hexagonal Al3BC [P63/mmc]
functional: HSE06 hybrid DFT
HSE06 Fermi surface complexity factor for electrons: 3.8
HSE06 electron effective mass along the lightest direction: 0.22 m_e
maximum eigenvalue of the electron effective mass tensor at the HSE06 level: 0.44 m_e
min[E_CB2(k) − E_CB1(k)] for k near the CBM (HSE06): 0.30 eV
assured HSE06 conduction-band complexity factor: 3.8
assured electron density-of-states effective mass (HSE06): 0.65 m_e

trigonal BeGaNS [P3m1]
functional: HSE06 hybrid DFT
HSE06 Fermi surface complexity factor for electrons: 1.1
HSE06 electron effective mass along the lightest direction: 0.28 m_e
maximum eigenvalue of the electron effective mass tensor at the HSE06 level: 1.71 m_e
min[E_CB2(k) − E_CB1(k)] for k near the CBM (HSE06): 1.12 eV
assured HSE06 conduction-band complexity factor: 1.1
assured electron density-of-states effective mass (HSE06): 0.42 m_e

tetragonal Cd2TeS [P-4m2]
functional: HSE06 hybrid DFT
HSE06 Fermi surface complexity factor for electrons: 0.9
HSE06 electron effective mass along the lightest direction: 0.13 m_e
maximum eigenvalue of the electron effective mass tensor at the HSE06 level: 0.14 m_e
min[E_CB2(k) − E_CB1(k)] for k near the CBM (HSE06): 2.42 eV
assured HSE06 conduction-band complexity factor: 0.9
assured electron density-of-states effective mass (HSE06): 0.13 m_e

cubic TiNiSi [F-43m]
functional: HSE06 hybrid DFT
HSE06 Fermi surface complexity factor for electrons: 4.2
HSE06 electron effective mass along the lightest direction: 0.69 m_e
maximum eigenvalue of the electron effective mass tensor at the HSE06 level: 0.69 m_e
min[E_CB2(k) − E_CB1(k)] for k near the CBM (HSE06): 0.93 eV
assured HSE06 conduction-band complexity factor: 4.2
assured electron density-of-states effective mass (HSE06): 1.78 m_e